Calculated properties

r2SCAN predicts that an O atom (bonded to 3 Ga at 1.83 to 1.98 Å) (the higher in coupling of 2 such) in amorphous GaZnO_x (Ga/Zn = 5/1) (pristine, quenched model 7) (remark: such values missed their lab check; a learned potential made the glass) has a quadrupole coupling C_Q of ¹⁷O of 5.29 MHz and a field-gradient asymmetry η of 0.10.
LAK on r²SCAN geometries gives an O atom (bonded to 1 In and 3 Ga; 2.36 Å from the defect) at an O vacancy (charge 0; the missing O was bonded to 1 In, 1 Ga and 2 Zn; nearest metals Zn at 1.7 Å, In at 1.7 Å, Zn at 1.8 Å, Ga at 2.4 Å and Ga at 3.6 Å) in non-crystalline In–Ga–Zn oxide with [In]:[Ga]:[Zn] = 1:4:1 (remark: such values missed their lab check; a learned potential made the glass) a quadrupole coupling C_Q of ¹⁷O of 3.81 MHz.
HSE06 on r²SCAN geometries predicts that an O atom (neighbours Ga at 1.80 Å (which has 5 O), In at 2.13 Å (5 O), In at 2.25 Å (4 O); 3.41 Å from the defect) at an O vacancy with one H 3.9 Å away (charge -1; as H on metal; the missing O was bonded to 2 Ga and 1 Zn; the metals nearest to the vacant site are Ga at 1.3 Å, Ga at 2.1 Å, In at 2.1 Å, Ga at 3.3 Å and Ga at 3.4 Å) in non-crystalline In–Ga–Zn oxide with [In]:[Ga]:[Zn] = 1:2:1 (remark: such values missed their lab check; a learned potential made the glass; metals trap two of the electrons, and in HSE06 such forms are almost never as stable as charge +1) has a quadrupole coupling C_Q of ¹⁷O of 3.80 MHz and a field-gradient asymmetry η of 0.65.
r2SCAN gives an O atom (bonded to 3 Ga; to 2 Ga without the defect; 3.59 Å from the defect) at an O vacancy holding one H (charge +1; as H on metal; the missing O was bonded to 2 Ga and 1 Zn; nearest metals Zn at 1.9 Å, Ga at 2.0 Å, Ga at 3.1 Å, Zn at 3.3 Å and Zn at 3.5 Å) in amorphous GaZnO_x (Ga/Zn = 1/1) (remark: such values missed their lab check; a learned potential made the glass; the sign means little, as η is near 1) a quadrupole coupling C_Q of ¹⁷O of 5.41 MHz and a field-gradient asymmetry η of 0.97.
HSE06 on r²SCAN geometries predicts that an O atom (bonded to 2 In and 2 Zn at 1.97 to 2.24 Å) in amorphous InZnO_x (In/Zn = 1/1) (pristine, quenched model 7) (remark: such values missed their lab check; a learned potential made the glass) has a quadrupole coupling C_Q of ¹⁷O of -2.24 MHz.
r2SCAN gives an O atom (bonded to 4 In at 2.06 to 2.44 Å) in amorphous form of In2O3 (pristine, quenched model 6) (remark: such values missed their lab check; a learned potential made the glass) a quadrupole coupling C_Q of ¹⁷O of -2.35 MHz and a field-gradient asymmetry η of 0.85.
r2SCAN predicts that an O atom (bonded to 3 In and 1 Zn at 1.95 to 2.54 Å) in non-crystalline In–Ga–Zn oxide with [In]:[Ga]:[Zn] = 3:2:1 (pristine, quenched model 3) (remark: such values missed their lab check; a learned potential made the glass) has a quadrupole coupling C_Q of ¹⁷O of 1.69 MHz and a field-gradient asymmetry η of 0.70.
r2SCAN gives an O atom (bonded to 2 In and 1 Ga; 3.24 Å from the defect) at an O vacancy holding one H (charge -1; as H on metal; the missing O was bonded to 2 In and 2 Ga; nearest metals In at 1.6 Å, In at 2.1 Å, Ga at 2.2 Å, Ga at 2.3 Å and Zn at 3.4 Å) in non-crystalline In–Ga–Zn oxide with [In]:[Ga]:[Zn] = 2:3:1 (remark: such values missed their lab check; a learned potential made the glass; metals trap two of the electrons, and in HSE06 such forms are almost never as stable as charge +1) a quadrupole coupling C_Q of ¹⁷O of 6.72 MHz and a field-gradient asymmetry η of 0.28.
HSE06 on r²SCAN geometries gives an O atom (bonded to 3 In and 1 Zn; 3.24 Å from the defect) at an O vacancy holding two H (charge +2; as one H on metal and a hydroxyl; the missing O was bonded to 4 In; nearest metals In at 2.1 Å, In at 2.3 Å, In at 2.3 Å, In at 2.7 Å and Zn at 3.7 Å) in amorphous InZnO_x (In/Zn = 2/1) (remark: such values missed their lab check; a learned potential made the glass) a quadrupole coupling C_Q of ¹⁷O of -2.14 MHz.
LAK on r²SCAN geometries gives an O atom (bonded to 2 In and 2 Ga; 3.91 Å from the defect) at an O vacancy holding two H (charge +2; as one H on metal and a hydroxyl; the missing O was bonded to 4 In; nearest metals In at 2.1 Å, In at 2.2 Å, In at 2.5 Å, In at 2.6 Å and Ga at 3.6 Å) in amorphous InGaO_x (In/Ga = 2/1) (remark: such values missed their lab check; a learned potential made the glass) a quadrupole coupling C_Q of ¹⁷O of -2.68 MHz.
LAK on r²SCAN geometries predicts that an O atom (bonded to 2 Ga and 1 Zn; to 2 Ga and 2 Zn without the defect; 3.08 Å from the defect) at an O vacancy (charge +2; the missing O was bonded to 1 Ga and 2 Zn; nearest metals Ga at 1.9 Å, Zn at 2.6 Å, Zn at 3.0 Å, Ga at 3.0 Å and Zn at 3.6 Å) in amorphous Ga-Zn oxide (Ga:Zn = 1:2) (remark: such values missed their lab check; a learned potential made the glass) has a quadrupole coupling C_Q of ¹⁷O of 5.12 MHz.
HSE06 on r²SCAN geometries gives an O atom (bonded to 3 In at 2.06 to 2.17 Å) in amorphous InZnO_x (In/Zn = 5/1) (pristine, quenched model 4) (remark: such values missed their lab check; a learned potential made the glass) a quadrupole coupling C_Q of ¹⁷O of 4.50 MHz.
LAK on r²SCAN geometries predicts that an O atom (neighbours In at 2.03 Å (which has 5 O), In at 2.12 Å (5 O), In at 2.17 Å (5 O); 2.7 Å from the defect) at an O vacancy (charge 0; the missing O was bonded to 3 In; nearest metals In at 1.7 Å, In at 2.1 Å, In at 2.5 Å, In at 3.1 Å and In at 3.1 Å) in non-crystalline In–Ga–Zn oxide with [In]:[Ga]:[Zn] = 4:1:1 (remark: such values missed their lab check; a learned potential made the glass; it may ionize in a larger cell) has a quadrupole coupling C_Q of ¹⁷O of 4.69 MHz and a field-gradient asymmetry η of 0.49.
r2SCAN gives an O atom (bonded to 2 In and 2 Zn at 2.02 to 2.13 Å) in non-crystalline In–Ga–Zn oxide with [In]:[Ga]:[Zn] = 5:1:6 (pristine, quenched model 7) (remark: such values missed their lab check; a learned potential made the glass) a quadrupole coupling C_Q of ¹⁷O of 3.04 MHz and a field-gradient asymmetry η of 0.42.
HSE06 on r²SCAN geometries gives an O atom (bonded to 3 In at 2.07 to 2.19 Å) in amorphous InGaO_x (In/Ga = 1/1) (pristine, quenched model 5) (remark: such values missed their lab check; a learned potential made the glass) a quadrupole coupling C_Q of ¹⁷O of 6.03 MHz.
HSE06 on r²SCAN geometries gives an O atom (bonded to 2 In and 1 Ga; 3.25 Å from the defect) at interstitial H (charge -1; as a hydroxyl; nearest metals Ga at 2.5 Å, In at 2.6 Å, Ga at 2.8 Å, In at 2.9 Å and Ga at 2.9 Å) in amorphous InGaO_x (In/Ga = 1/2) (remark: such values missed their lab check; a learned potential made the glass; metals trap two of the electrons, and in HSE06 such forms are almost never as stable as charge +1; includes a lasting rearrangement of the glass) a quadrupole coupling C_Q of ¹⁷O of -3.18 MHz.